Computed values

## LiMgBN₂ (100) (#119), 11.3 Å thick film
LDA results
remark: doubtful: it includes the strain energy of another functional's geometry
specific surface energy: 0.82 J/m^2

## Pb2CdS2Se (P1), (010) surface, 4.2 Å film
r²SCAN results
specific surface energy: 0.22 J/m^2

## Sc₂HfGe₂ (100) (#127), 14.2 Å thick film
HSE06 results
remark: doubtful: it includes the strain energy of another functional's geometry
specific surface energy: 1.96 J/m^2

## TiVCoAl (F-43m), (110) surface, 8.4 Å film
PBEsol results
specific surface energy: 2.37 J/m^2

## InSnSb (112̄0) (#186), 4.2 Å thick film
PBEsol results
specific surface energy: 0.43 J/m^2

## HfMoGe (001) (#62), 12.4 Å thick film
BEEF-vdW results
remark: doubtful: it includes the strain energy of another functional's geometry
specific surface energy: 2.19 J/m^2

## Mn₃Ge (101̄1) (#194), 6.0 Å thick film
HSE06 results
remark: doubtful: it includes the strain energy of another functional's geometry
specific surface energy: 1.19 J/m^2

## MgLaSn (100) (#139), 4.5 Å thick film
PBEsol results
specific surface energy: 1.05 J/m^2

## ZrAg₂In (110) (#99), 4.5 Å thick film
HSE06 results
remark: doubtful: it includes the strain energy of another functional's geometry
specific surface energy: 1.08 J/m^2

## Ba₂MgAl₂As₄ (010) (#12), 4.0 Å thick film
PBEsol results
specific surface energy: 0.60 J/m^2

## Ba₆PtAs₂ (010) (#12), 6.9 Å thick film
PBEsol results
specific surface energy: 0.48 J/m^2

## Pb₃Sn₂Se₅ (112̄0) (#166), 4.3 Å thick film
PET-OMAD-S (machine-learned potential) results
specific surface energy: 0.25 J/m^2

## Zr3Mn2Au (P4/mmm), (110) surface, 6.7 Å film
SevenNet-l3i5 (machine-learned potential) results
specific surface energy: 1.31 J/m^2

## BaRuP (P4/nmm), (100) surface, 6.0 Å film
vdW-DF2 results
specific surface energy: 0.78 J/m^2

## FeNi₂ (110) (#139), 8.7 Å thick film
PBEsol results
specific surface energy: 2.71 J/m^2

## VRuAg₂ (101) (#129), 8.6 Å thick film
rev-vdW-DF2 results
remark: doubtful: it includes the strain energy of another functional's geometry
specific surface energy: 1.99 J/m^2

## Au₆GeBi₂ (0001) (#164), 12.3 Å thick film
HSE06 results
remark: doubtful: it includes the strain energy of another functional's geometry
specific surface energy: 0.54 J/m^2

## Ag₃SF₂ (010) (#71), 4.9 Å thick film
optB88-vdW results
remark: doubtful: it includes the strain energy of another functional's geometry
specific surface energy: 0.49 J/m^2

## In₂Se (0001) (#194), 11.3 Å thick film
r2SCAN+SOC results
specific surface energy: 0.21 J/m^2

## Ti₂TaSn (110) (#123), 9.6 Å thick film
WC results
remark: doubtful: it includes the strain energy of another functional's geometry
specific surface energy: 1.81 J/m^2

## Y3Co2Sn3 (C2/m), (010) surface, 10.8 Å film
HSE12s results
remark: doubtful: it includes the strain energy of another functional's geometry
specific surface energy: 1.61 J/m^2

## WMn₂Al (110) (#225), 6.2 Å thick film
LDA results
remark: doubtful: it includes the strain energy of another functional's geometry
specific surface energy: 3.30 J/m^2

## Nb₄Ru₅Zn (110) (#123), 6.7 Å thick film
vdW-DF2 results
remark: doubtful: it includes the strain energy of another functional's geometry
specific surface energy: 1.51 J/m^2

## Au₅Ag₄ (100) (#139), 8.6 Å thick film
EAM (force field) results
specific surface energy: 1.15 J/m^2

## SrMg2Ag2Sn2 (R-3m), (10-10) surface, 5.4 Å film
LDA results
remark: doubtful: it includes the strain energy of another functional's geometry
specific surface energy: 0.98 J/m^2

## Co₂PtNi₄ (100) (#44), 5.1 Å thick film
EAM (force field) results
specific surface energy: 2.33 J/m^2

## CaWO4 (I41/a), (101) surface, 14.2 Å film
HISS results
remark: doubtful: it includes the strain energy of another functional's geometry
specific surface energy: 0.62 J/m^2

## CuPdBiSe3 (P212121), (010) surface, 4.0 Å film
PBEsol results
specific surface energy: 0.56 J/m^2

## CoPtCuAl₅ (110) (#99), 4.0 Å thick film
MACE-MPA-0 (machine-learned potential) results
specific surface energy: 1.25 J/m^2

## Zn₃SSeTe (100) (#44), 6.1 Å thick film
rVV10 results
remark: doubtful: it includes the strain energy of another functional's geometry
specific surface energy: 0.50 J/m^2

## VMo₂ (001) (#63), 13.0 Å thick film
PBEsol results
specific surface energy: 3.10 J/m^2

## L12 TiCo₃ (311) (#221), 6.4 Å thick film
MEAM (force field) results
specific surface energy: 2.66 J/m^2